Simulation summary

Calculations on Se on the I site (SeI) in Sr2ZnO2I2 in C2/m (1 in 12) with HSE06 (remark: doubtful: the result may have an error that comes from the set-up or the analysis) yield a mean distance from the doped site to its 5 nearest neighbours of 3.061 Å. Calculations on Ni on the W site (NiW) in tetragonal tungsten(VI) oxide in P4/ncc (12.5% Ni) with r2SCAN (remark: doubtful: the cells may differ in a second way, such as a distortion that only some of them made, so their differences needn't come from the stated change) yield a mean distance from the doped site to its 5 nearest neighbours of 1.819 Å.